DFT results

Q: What does CHGNet 0.3.0 (machine-learned potential) give for AlO [Imm2] (on the lattice of GaO)?
A: The G$_{VRH}$ is 18.34 GPa, the polycrystalline Young's modulus (Hill) is 51.22 GPa, the Poisson's ratio ν$_H$ in the Hill approximation is 0.396, the polycrystalline longitudinal elastic wave velocity v$_l$ is 6.893 km s⁻¹, the transverse sound velocity v$_t$ of the polycrystalline aggregate is 2.857 km s⁻¹ and the elastic Debye temperature θ$_D$ is 382.9 K.

Task: estimate the SevenNet-l3i5 (machine-learned potential) result for CaHfPb2O6 [F-43m] (remark: without LO-TO splitting).
Answer: highest optical phonon frequency at Γ 812 1/cm